transition-state theory on HSE06-D3(BJ)//r2SCAN+rVV10 predicts that the reaction Ru(dmbd)(CO)3 → Ru(dmbd)(CO)2* + CO (Ru(dmbd)(CO)3 = tricarbonyl(2,3-dimethylbutadiene)ruthenium) on Si(110) slab with one H adsorbed on each Si atom of the top layer (1.25 nm² cell, gas at 10 Pa) (remark: r2SCAN+rVV10 missed its lab check on sticking probabilities) has a log10 of the net rate per site in s⁻¹ at 150 °C, ignoring competing reactions of -13.6, a log10 of the net rate per site in s⁻¹ at 250 °C, ignoring competing reactions of -11.1, a log10 of the net rate per site in s⁻¹ at 350 °C, ignoring competing reactions of -9.4 and a log10 of the net rate per site in s⁻¹ at 450 °C, ignoring competing reactions of -8.1.
transition-state theory on r2SCAN+rVV10 predicts that the reaction MoCl5 → MoCl5* (between the inhibitors) at a full inhibitor layer of CF3C2H4SH (bound by CF3C2H4SH → C3H4SF3* + ½ H2; 6.1 per nm²), less one molecule per cell, on clean W(110) surface (1.48 nm² cell, gas at 10 Pa) (remark: not checked against measurements; from a constrained structure, not a true saddle; the inhibitors move aside, over an unknown barrier; the reference layer relaxed to a lower form; the top may be a constrained point on the way into the layer; with estimated vibrations) has a log10 of the net rate per site in s⁻¹ at 250 °C, ignoring competing reactions of -8.2, a log10 of the net rate per site in s⁻¹ at 400 °C, ignoring competing reactions of -6.6 and a log10 of the net rate per site in s⁻¹ at 550 °C, ignoring competing reactions of -5.6.